Simulation summary

Q: What does r²SCAN give for Cu3 In1 Pd4 (#123)?
A: The abs(CQ) for In is 35.4 MHz and the highest nuclear quadrupole resonance frequency of indium is 5.90 MHz.

Task: estimate the r2SCAN shifted to the HSE06 gap result for Br1 In1 O4 Sb2 (#123).
Answer: RI (long-wavelength limit) 2.38, high-frequency dielectric constant 5.67, real refractive index (589 nm) 2.52, Δn (long-wavelength limit) 0.105, birefringence value (Δn) at λ = 589 nm 0.098 and direct-transition absorption onset at α = 1 × 10⁴ cm⁻¹ 2.65 eV

Task: estimate the r²SCAN result for Ca1 S4 Tm2 (#62).
Answer: me* (DOS) 0.55 mₑ, effective density of states in the conduction band at room temperature 1e+19 cm^-3, CB1–CB2 separation 0.28 eV, mh* 0.80 mₑ, density of states effective mass of holes 1.3 mₑ and effective density of states in the valence band at room temperature 3.7e+19 cm^-3

Q: What does r²SCAN give for Ir2 Ni1 Sc3 (#164)?
A: The plasma energy ħω_p is 3.08 eV, the rms band velocity at the Fermi level is 3.59 ×10⁵ m/s, the λ × ρ0 is 20.5 ×10⁻¹⁶ Ω m², the minimum unscreened plasma frequency is 2.65 eV, the maximum plasma energy ħω_p is 3.27 eV and the resistivity scaling figure of merit ρλ for the best axis is 18.3 ×10⁻¹⁶ Ω m².

Q: What does r²SCAN give for ordered Hf₀.₂₅Zr₀.₇₅Co₂ (#160)?
A: The logarithmic derivative of the magnetic moment with respect to volume is 1.72 and the bulk modulus −V(∂P/∂V) is 170 GPa.

Task: estimate the r2SCAN shifted to the HSE06 gap result for KEu(CO3)2 (C2/c).
Answer: refractive index along the c axis at 589 nm 1.64, refractive index at 589 nm normal to the bc plane 1.85 and refractive index for 589 nm light polarised parallel to the b-axis 1.99

Task: estimate the r²SCAN result for F15 Sc1 Zr3 (#167).
Answer: energy spacing of the two uppermost valence bands 0.00 eV

Q: What does r2SCAN+rVV10 give for RbCmSiS₄ (#62)?
A: The energy above the convex hull is 0.0 meV per atom, the atomisation energy per atom is 4.77 eV/atom, the density is 4.55 g/cm³, the net magnetic moment is 0.00 μB per formula unit and the formation enthalpy with spin-orbit coupling is -1.601 eV/atom.

Task: estimate the r2SCAN+rVV10 result for NaGdTe4 (P4/nbm).
Answer: Gd 5d electron count per atom (filled states) 2.0, Gd 4f electron count per atom (filled states) 7.1, gadolinium 4f band centre (filled states only, valence band top at zero) -5.89 eV, Te 5s electron count per atom (filled states) 1.8, tellurium 5s band centre (filled states only, valence band top at zero) -11.46 eV and Te 5p electron count per atom (filled states) 4.4

Q: What does r²SCAN give for Sr2InGe (Amm2)?
A: The Ge 4p electron count per atom (filled states) is 3.7 and the occupied Ge 4p band center relative to the Fermi level is -1.51 eV.

Task: estimate the r²SCAN result for Ag1 O1 Y1 (#129).
Answer: Re εr at 633 nm wavelength -0.37 and ε″(633 nm) 6.9

Task: estimate the HSE06 result for Pu1 Te6 Th1 (#38).
Answer: theoretical band gap 0.00 eV